Computed values

Compound	Space group	Theory	Result
triclinic C18H2BrClF10	P-1	r²SCAN+rVV10	2p orbital population per C atom (occupied states) 2.5; occupied C 2p band center relative to the valence band maximum -5.49 eV; 1s orbital population per H atom (occupied states) 0.7; occupied H 1s band center relative to the valence band maximum -5.85 eV; 4p orbital population per Br atom (occupied states) 5.0; occupied Br 4p band center relative to the valence band maximum -2.05 eV
La4IrAsSe2	P2/m	r²SCAN+rVV10	interband contribution to ε2 at 0.5 eV 26; interband contribution to ε2 at 0.75 eV 7.4; interband contribution to ε2 at 1 eV 3.7; interband contribution to ε2 at 1.25 eV 2.7; interband contribution to ε2 at 1.5 eV 3.0; interband contribution to ε2 at 2 eV 3.9